Simulation summary

formula  space group  case  theory  remark  result
amorphous Si<sub>3</sub>N<sub>4</sub> with 4.3×10¹⁴ cm⁻² NH<sub>2</sub> and 4.3×10¹⁴ cm⁻² NH  -  reaction N-H* + Mo(NMe2)4 → N-Mo(NMe2)3* + HNMe2 (Mo(NMe2)4 = tetrakis(dimethylamido)molybdenum) at a full inhibitor layer of acetic acid (bound by AcOH + NH2* → C2H3O2* + NH3; 4.3 per nm²), less one molecule per cell,, 1.16 nm² periodic slab, gas held at 10 Pa  transition-state theory on HSE06-D3(BJ)//r²SCAN+rVV10  not checked against measurements; its edge-sharing tetrahedra may be unusually reactive; one patch of a glass that a learned potential made; the slab has a lower form; with estimated vibrations  Arrhenius activation energy referenced to the adsorbed state at 250 °C 1.90 eV; lg(k/s⁻¹) for the reaction starting from the adsorbed state, 250 °C -8.5; base-10 logarithm of the reactive sticking coefficient, 250 °C -20.1
pair of bare Pt(111) and, as its reference, amorphous SiO<sub>2</sub> with 4.1 OH/nm²  -  initial uptake of MoCl5 with no inhibitor, precursor supplied at 10 Pa  transition-state theory on optB88-vdW//r²SCAN+rVV10 (no better than guessing on published processes)  r2SCAN+rVV10 missed its lab check on sticking probabilities; first steps on ideal surfaces, not a film's selectivity; one patch of a glass that a learned potential made; the slab has a lower form; this approach missed its lab check on selectivity; uptake on Pt(111) may be too high; uptake on SiO2 may be too low  log10 of the uptake rate ratio of Pt(111) to SiO<sub>2</sub> at 250 °C 0.0; log10 of the uptake rate ratio of Pt(111) to SiO<sub>2</sub> at 400 °C 0.2
low-density non-crystalline InGaZnO<sub>4</sub> (mass density 5.24 g/cm³)  -  Ga atom (neighbours O at 1.85, 1.86 and 1.87 Å; nearest metal Ga at 2.95 Å; 1.8 Å from the defect) with the most spin in its sphere at an O vacancy (charge +1; the missing O was bonded to 1 Ga and 3 Zn; nearest metals Ga at 1.8 Å, Zn at 2.5 Å, Zn at 2.5 Å, Zn at 2.7 Å and Zn at 3.7 Å)  HSE06 on r²SCAN geometries  a learned potential made the glass; this form is never the stable one in HSE06  atomic s spin population ρ<sub>s</sub> in the PAW sphere 0.139 electrons; p-orbital spin population in the atom's PAW sphere 0.126 electrons; local d spin magnetization in the PAW sphere 0.005 electrons
wurtzite GaN with Dy on 33.3% of the cation sites  -  stress-free, one quasi-random Ga32Dy16N48 cell  r²SCAN+rVV10  not checked against measurements  static k value perpendicular to the c-axis at fixed strain 11.43; static dielectric constant along c at fixed strain 14.43
hydroxylated low-cristobalite SiO<sub>2</sub>(101) with 4.9 non-geminal silanols per nm²  -  etch step (*CH2)2(*O)SiF + HF(g) + H2O(g) → (*CH2)(*O)SiF2 + *CH3 + H2O(g) (HF breaking the Si-C back bond, with H2O as the proton's relay; CH2 in place of two of the site's O neighbours), 1.63 nm² supercell  rev-vdW-DF2//r²SCAN+rVV10  r2SCAN+rVV10 missed its lab check on barriers  activation energy from the adsorbed state 2.19 eV; transition state energy with respect to the separated reactants 0.91 eV; reverse barrier from the adsorbed products 2.23 eV
Cl⁻ production by DEA to gas-phase TaCl<sub>2</sub> with TaCl as the neutral fragment  -  -  CCSD(T)//ωB97X-D3(BJ)  not checked against measurements; includes a large, rough spin-orbit shift; a ground state's spin is unsure  E<sub>th</sub> (thermochemical, 0 K) 1.48 eV
amorphous In-Ga-Zn-O (In:Ga:Zn = 1:2:1)  -  O atom (bonded to 2 In and 1 Ga; 3.25 Å from the defect) at an O vacancy holding two H (charge 0; as two H on metals; the missing O was bonded to 3 In; nearest metals In at 2.1 Å, In at 2.1 Å, In at 2.1 Å, Ga at 3.2 Å and Zn at 3.7 Å)  DFT-r2SCAN  such values missed their lab check; a learned potential made the glass  nuclear quadrupole coupling constant C_Q of ¹⁷O 4.77 MHz; quadrupolar asymmetry parameter η<sub>Q</sub> 0.27
a-HfO<sub>2</sub> (6.7 OH/nm²)  -  reaction [C2H5O]* + MoCl5 → Cl* + [C2H5O]MoCl4 at a full inhibitor layer of ethanol (bound by EtOH + OH* → C2H5O* + H2O; 5.9 per nm²), less one molecule per cell,, surface cell area 1.19 nm²  r²SCAN+rVV10  not checked against measurements; one patch of a glass that a learned potential made; the separated products may be too high  energy of the separated products relative to the separated reactants -0.90 eV
wurtzite Al<sub>0.75</sub>Sc<sub>0.25</sub>N containing 8.33 at.% boron relative to total cations  -  (0001) film, equibiaxial strain 0%, one SQS realization (Al<sub>32</sub>Sc<sub>12</sub>B<sub>4</sub>N<sub>48</sub>), lowest unconstrained path found for polarization switching in 48 f.u.  DFT (LDA)  not checked against measurements  transition-state energy for polarization switching, relative to the initial polar state 48.7 meV per formula unit
amorphous In-Ga-Zn-O (In:Ga:Zn = 3:1:1)  -  O atom (bonded to 2 In and 1 Ga; 3.40 Å from the defect) at an O vacancy holding one H (charge +1; as H on metal; the missing O was bonded to 2 In and 1 Zn; nearest metals In at 1.9 Å, In at 2.2 Å, Zn at 3.0 Å, Ga at 3.2 Å and In at 3.7 Å)  DFT-r2SCAN  not checked against measurements; a learned potential made the glass; includes a lasting rearrangement of the glass; without the cell's charged background, about 0.2 eV higher per unit of positive charge; with the core hole its sign may differ  initial-state ΔBE(O 1s) vs. the O mean in the defect-free film -0.05 eV; initial-state oxygen 1s core-electron binding energy minus that of the same atom without the defect -0.02 eV
alpha-Al<sub>2</sub>O<sub>3</sub>  #167  hydrogen interstitial (H<sub>i</sub>), charge state -1, free-carrier scattering neglected, defect concentration 1 × 10²⁰ cm⁻³, directionally averaged  r²SCAN + T-matrix and Boltzmann transport  this method missed its lab check on dopants that give free carriers; the defect's scattering is probably a little low  lattice thermal conductivity κ<sub>L</sub> at room temperature with the defect modeled as a massless force-constant perturbation 33.9 W m-1 K-1
a-Ta<sub>2</sub>O<sub>5</sub> (4.7 OH/nm²)  -  inhibitor layer of butylphosphonic acid (bound by BuPO3H2 + OH* → PC4H10O3* + H2O), surface cell area 1.27 nm²  optB88-vdW//r²SCAN+rVV10  r2SCAN+rVV10 missed its lab check on layers' densities and losses; one patch of a glass that a learned potential made; sensitive to the site; the slab has a lower form  incremental reaction energy per molecule from 0 to 0.8 molecules per nm² -1.64 eV; incremental reaction energy per molecule from 0.8 to 1.6 molecules per nm² -1.41 eV; incremental reaction energy per molecule from 1.6 to 2.4 molecules per nm² -1.32 eV; incremental reaction energy per molecule from 2.4 to 3.1 molecules per nm² -1.03 eV; incremental reaction energy per molecule from 3.1 to 3.9 molecules per nm² -1.54 eV; incremental reaction energy per molecule from 3.9 to 4.7 molecules per nm² -0.84 eV
isolated neutral O–Cl atom pair  -  lowest-lying state found, measured from the free-atom dissociation limit  scalar-relativistic CCSD(T)  not checked against measurements  interatomic potential at 1.4 Å -2.058 eV
wurtzite AlN containing 41.7 at.% scandium relative to total cations  -  (0001)-oriented film at -2% biaxial strain, single Al<sub>28</sub>Sc<sub>20</sub>N<sub>48</sub> special quasirandom structure  DFT-PBEsol  the same calculation in r2SCAN+rVV10 missed its lab check  thickness-mode electromechanical coupling coefficient kt² 16.7 %
Cu  #225  surface step with line direction [010] on the (100) plane, vicinal model: unreconstructed (401), single-height steps, terrace width = 7.1 Å  DFT-PBEsol  -  relaxation-induced lowering of the step energy E<sub>step</sub> per repeat unit along the edge 53 meV; number of extra broken bonds per step period relative to the terraces (3.03 Å cutoff) 2; period along the step edge 3.57 Å; step height 1.78 Å
gas-phase reaction AlMe3 + HF → AlMe2F + CH4  -  -  transition-state theory on ωB97M-V//PBE0-D3(BJ)  not checked against measurements; the reactants first form a complex; the barrier from the reactants' complex may be much higher  log10(k<sub>obs</sub>/s⁻¹) under pseudo-first-order conditions, 100 Pa co-reactant, 200 °C 5.7; log10(k<sub>obs</sub>/s⁻¹) under pseudo-first-order conditions, 100 Pa co-reactant, 300 °C 5.3; log10(k<sub>obs</sub>/s⁻¹) under pseudo-first-order conditions, 100 Pa co-reactant, 400 °C 5.0
third transition state in the aqueous cleavage of the Si-Ge bond of SiH2(GeH3)-GeH3 (a cluster model of SiGe) by HF with acetic acid  -  3 further explicit waters, etchant at 1 mol/L, its parts already together, associative path; at this point: H transfer  ωB97M-V/SMD//B3LYP-D4  -  WBI of the Si–Ge bond to the leaving group 0.05; partial charge on the central Si from IAO population analysis 0.89 e; charge of the departing Ge atom in the intrinsic atomic orbital basis -0.16 e
gaseous Si(SH)2  -  name: bis(sulfanyl)silicon  ωB97X-D3(BJ)  -  zero-point vibrational energy (ZPVE) 0.560 eV; ω<sub>min</sub> (harmonic) 182 cm^-1; highest harmonic frequency ω<sub>max</sub> 2754 cm^-1
bare (110)-oriented molybdenum surface  -  reacted HF (split into F (on Mo) and H (on Mo)), 0.89 nm⁻² coverage  r²SCAN on r²SCAN+rVV10 geometries  other products may be lower  work function (WF) of the surface with the adsorbed species 4.65 eV
Ge(100)-(2×1) with 0.5 ML OH and 0.5 ML H (one of each on every dimer, OH all on one side of the row)  -  band of the Si-O stretch of O bonded to Ge and Si (mixed with the Ge-O stretch of O bonded to Ge and Si; one mode per cell) at the reacting site after the step O-H* + SiMe3(NMe2) → O-SiMe3* + HNMe2, 1.3 nm² surface cell  DFT-PBEsol  the product may have lower forms  mean internuclear distance r of the bonds taking part in the stretch 1.681 Å
La in place of Hf in the a-HfO<sub>2</sub> stack between TiN(001) electrodes, with an added 5.2 O/nm²  -  site coordinated to 1 N and 7 O, 2.9 Å from the electrode's surface plane at interface 1, 8.6×10¹³ cm⁻²  DFT-PBEsol  one site in one model; includes a wider rearrangement of the stack; not checked against measurements  formation energy for an electron chemical potential equal to the electrode Fermi level, using double-hcp La and hcp Hf as elemental references -0.11 eV
the reaction CCHCHCO* → CCHCHC* + O* on Rh(111)  -  -  rev-vdW-DF2  not checked against measurements  reaction energy relative to isolated adsorbed species, without coadsorbate interactions 0.00 eV
the reaction H2* → 2 H* on Co/Si-terminated CoSi(100)  -  -  harmonic transition-state theory on rev-vdW-DF2  this method missed its lab check on barriers  log10(k<sub>1</sub>/s⁻¹), forward step, T = 200 °C 9.5; log10(k<sub>1</sub>/s⁻¹), forward step, T = 300 °C 10.2; log10(k<sub>1</sub>/s⁻¹), forward step, T = 400 °C 10.7; 300 °C reverse rate constant per site at unit coverages, log10(k/s⁻¹) 12.0; base-10 logarithm of the reactive sticking coefficient at 300 °C -0.1
c-Si  -  pair made of the fluorine interstitial and a substitutional gold atom (F<sub>i</sub>–Au<sub>Si</sub>), -1 charge state, slightly distorted from Cs to C1 symmetry  HSE06 at r²SCAN's lattice  -  defect bond length d_F-Si from a single-k-point calculation in the 64-site supercell 1.624 Å
anatase TiO<sub>2</sub>:Hf (2 Hf_Ti per 8 f.u.)  -  single stress-free SQS cell, C2/m  r²SCAN+rVV10  not checked against measurements  min(a, b, c) 3.822 Å; second-longest lattice constant 3.827 Å; largest of the lattice constants a, b and c 9.818 Å; cell volume divided by the number of formula units 35.90 Å3; maximum displacement from an ideal lattice site 0.14 Å
atomic H adsorbed on Ir(111) precovered with 2.5 (MeCp) per nm²  -  supercell area of 1.61 nm²  rev-vdW-DF2  this method missed its lab check on clean surfaces  formation energy E<sub>f</sub> with respect to gaseous H<sub>2</sub> -0.44 eV
reaction Ni(iPr-dad)2(g) + Al(C2H5)3(g) → NiAl(s) + 4 CH3CCH(g) + 3 C2H4(g) + 4 HCN(g) + 15/2 H2(g)  -  iPr-dad: 1,4-diisopropyl-1,4-diazabutadiene  ωB97M(2) with measured sublimation enthalpies and rev-vdW-DF2's formation energy of the solid  the same calculation in ωB97M-V missed its lab check  enthalpy of reaction at 298 K 14.78 eV
perovskite polymorph of BaZrO<sub>3</sub>  -  (001) film, -3% epitaxial strain, I4/mcm phase, pseudocubic a ≤ b, monodomain, at constant strain and T = 0 K  r²SCAN+rVV10 with PBEsol's Born charges and ε∞  not checked against measurements  average total (electronic + ionic) dielectric constant 41.1; total (electronic + ionic) out-of-plane dielectric constant 67.1; static dielectric constant along a 28.1; zero-frequency dielectric constant for E ∥ b 28.1; static k value in the c direction 67.1
amorphous In-Ga-Zn-O (In:Ga:Zn = 1:3:6)  -  Ga atom (neighbours O at 1.85, 1.91 and 1.91 Å; H at 1.60 Å; nearest metal Zn at 2.84 Å; 1.6 Å from the defect) at an O vacancy holding one H (charge +1; as H on metal; the missing O was bonded to 1 Ga and 3 Zn; nearest metals Ga at 1.7 Å, Zn at 2.1 Å, Zn at 2.4 Å, Zn at 2.8 Å and Zn at 3.3 Å)  HSE06 on r²SCAN geometries  such values missed their lab check; a learned potential made the glass  ⁷¹Ga quadrupolar coupling constant C_Q -11.7 MHz; quadrupolar asymmetry parameter η<sub>Q</sub> 0.38
NO* on Ru(10-15)  -  -  r²SCAN+rVV10//rev-vdW-DF2  the same calculation in rev-vdW-DF2 missed its lab check  E<sub>ads</sub> (negative if bound) -3.38 eV; formation energy taking NH<sub>3</sub>(g), H<sub>2</sub>O(g) and H<sub>2</sub>(g) as reference states 1.08 eV
gaseous TiHCl  -  name: chlorohydridotitanium  CCSD(T)//ωB97X-D3(BJ)  not checked against measurements; a ground state's spin is unsure  adiabatic electron affinity EA_ad 0.86 eV; anion vertical detachment energy 1.01 eV
Ta in place of one Ni atom 0.7 Å below the Si-terminated NiSi2(111) surface  -  -  RPBE on rescaled rev-vdW-DF2 geometries  the same calculation in rev-vdW-DF2 missed its lab check on pure metals; reference state: a whole plane shifted sideways, so it may depend on the slab's size  segregation energy relative to the equivalent site 3.8 Å below the surface (negative if this site is favored) -0.79 eV